{"compound": "In₂Al₅PAs₆", "space_group": "P1", "system": "V(As)[0] (site 2 of 6), 28 atoms/cell", "method": "PBE", "average outward breathing displacement of the defect's nearest neighbours [Å]": -0.149, "largest host-atom relaxation distance [Å]": 0.896}
{"compound": "Heusler LiAg₂Sn", "system": "V(Sn)[0], 32 atoms/cell", "method": "PBEsol", "average outward breathing displacement of the defect's nearest neighbours [Å]": -0.256, "largest host-atom relaxation distance [Å]": 0.256}
{"compound": "AgTaS₃", "space_group": "Cmcm", "system": "V(Ag)[0], 30 atoms/cell", "method": "PBEsol", "average outward breathing displacement of the defect's nearest neighbours [Å]": -0.022, "largest host-atom relaxation distance [Å]": 0.071}
{"compound": "CuGaAl₄O₈", "space_group": "F-43m", "system": "V(O)[0] (next to 3 Al and 1 Cu), 28 atoms/cell", "method": "LDA", "average outward breathing displacement of the defect's nearest neighbours [Å]": -0.208, "largest host-atom relaxation distance [Å]": 0.712}
{"compound": "CsCl-type AgY", "system": "Y(Ag)[0], 32 atoms/cell", "method": "r2SCAN", "average outward breathing displacement of the defect's nearest neighbours [Å]": 0.146, "largest host-atom relaxation distance [Å]": 0.176}
{"compound": "TaMoN2", "space_group": "P-3m1", "system": "neutral Ta-on-Mo antisite, 36-atom cell", "method": "LDA", "average outward breathing displacement of the defect's nearest neighbours [Å]": -0.001, "largest host-atom relaxation distance [Å]": 0.033}
{"compound": "InGaAsSb", "space_group": "Pmm2", "system": "Sb(As)[0], 32 atoms/cell", "method": "PBEsol", "average outward breathing displacement of the defect's nearest neighbours [Å]": 0.140, "largest host-atom relaxation distance [Å]": 0.142}
{"compound": "Nb3MoN4", "space_group": "Pmm2", "system": "neutral Nb vacancy (site 3 of 3), 32-atom cell", "method": "PBEsol", "average outward breathing displacement of the defect's nearest neighbours [Å]": 0.081, "largest host-atom relaxation distance [Å]": 0.089}
{"compound": "CuAu7", "space_group": "Fm-3m", "system": "neutral Au vacancy (next to 12 Au), 32-atom cell", "method": "r2SCAN", "average outward breathing displacement of the defect's nearest neighbours [Å]": -0.065, "largest host-atom relaxation distance [Å]": 0.065}
{"compound": "Cd₂SSe", "space_group": "P-4m2", "system": "V(Se)[0], 32 atoms/cell", "method": "PBE", "average outward breathing displacement of the defect's nearest neighbours [Å]": -0.151, "largest host-atom relaxation distance [Å]": 0.726}
{"compound": "TiGeO4", "space_group": "Cmmm", "system": "neutral O vacancy (next to 2 Ge and 1 Ti), 24-atom cell", "method": "PBEsol", "average outward breathing displacement of the defect's nearest neighbours [Å]": 0.015, "largest host-atom relaxation distance [Å]": 0.134}
{"compound": "Ga₂AlAs₂Sb", "space_group": "P1", "system": "V(Ga)[0] (site 2 of 4), 24 atoms/cell", "method": "PBE", "average outward breathing displacement of the defect's nearest neighbours [Å]": -0.217, "largest host-atom relaxation distance [Å]": 0.379}
{"compound": "ZnCdTi₂O₆", "space_group": "R3", "system": "V(O)[0] (3-fold site), 40 atoms/cell", "method": "r2SCAN", "average outward breathing displacement of the defect's nearest neighbours [Å]": -0.092, "largest host-atom relaxation distance [Å]": 0.635}
{"compound": "PbGe₇", "space_group": "P3m1", "system": "V(Pb)[0], 32 atoms/cell", "method": "PBEsol", "average outward breathing displacement of the defect's nearest neighbours [Å]": -0.659, "largest host-atom relaxation distance [Å]": 0.793}
{"compound": "RhNiAs", "space_group": "P4/nmm", "system": "Rh(Ni)[0], 24 atoms/cell", "method": "PBEsol", "average outward breathing displacement of the defect's nearest neighbours [Å]": 0.042, "largest host-atom relaxation distance [Å]": 0.061}
{"compound": "Ga₄AlAs₅", "space_group": "R3m", "system": "V(Ga)[0] (site 4 of 4), 40 atoms/cell", "method": "r2SCAN", "average outward breathing displacement of the defect's nearest neighbours [Å]": -0.134, "largest host-atom relaxation distance [Å]": 0.154}